Simulation summary

At the r²SCAN level, manganese atom replacing rhodium at the Σ3 [1-10](111) symmetric tilt grain boundary in RhAl of CsCl type (energetically preferred site, 0.61 nm² of boundary area per solute atom) shows a shortest Mn-Al distance from the solute of 2.78 Å, a shortest Mn-Rh distance from the solute of 3.07 Å, a Hirshfeld magnetic moment of the Mn solute of 3.70 μB and a Voronoi volume of the Mn solute of 16.9 Å³.